Calculated properties

With r2SCAN+rVV10, we obtain for Ba2VBr6 (P21/c) a shear modulus G of 11 GPa and a Young's modulus E of 30 GPa. With r2SCAN meta-GGA, we obtain for LiBiSi2O6 (C2/c) a largest principal value of the r2SCAN BTE lattice thermal conductivity tensor at room temperature of 3.34 W m-1 K-1. With HSE06 hybrid DFT, we obtain for Zn4Ta2O9 (P-3c1) (temperature: 300) a HSE06 lattice thermal conductivity κ_lat in the c direction at room temperature from the phonon Boltzmann equation of 2.95 W m-1 K-1. Calculations on NbSe2Cl2 (P-1) with perturbation theory (r2SCAN) yield an ε∞ used in AMSET of 5.7. With r2SCAN meta-GGA, we obtain for NdOCl (P4/nmm) a shear modulus G of 40 GPa and a Young's modulus E of 103 GPa. With the bands' velocities (r2SCAN, with PBEsol's spin-orbit correction), we obtain for HfCu2 (I4/mmm) (spin-orbit: if heavy) an unscreened plasma frequency (r2SCAN, spin-orbit corrected where applicable) of 2.99 eV. Calculations on LaPd2Sb2 (P4/nmm) with r2SCAN meta-GGA yield a cell volume per atom of 23.0 Å³/atom. With r2SCAN+rVV10, we obtain for Y3Se4 (C2/m) a width of the transparency window above the lowest plasmon of 1.33 eV, a bandwidth of hyperbolic dispersion of 0.00 eV, a C* of 13, a CIE L* of 46, an a* of 0.00 and a CIE b* of -13. With r2SCAN meta-GGA, we obtain for dichromium carbide (Cr2C) (Pnnm) a shear modulus G of 107 GPa and a Young's modulus E of 250 GPa. Calculations on hafnium oxysulfide (HfOS) (P2_13) with r2SCAN meta-GGA yield a calculated Eg^dir of 4.00 eV and a calculated band gap with SOC of 3.18 eV. With HSE06 hybrid DFT, we obtain for Sr3Al2N4 (Pnna) a calculated VBM–CBM gap of 3.01 eV. With r2SCAN+U, from the elastic constants, we obtain for Fe(SeO3)F (P2_1/c) a longitudinal sound velocity vl (polycrystalline average) of 5.25 km/s, a shear-wave speed in the polycrystal of 2.90 km/s and a ΘD (elastic) of 402 K.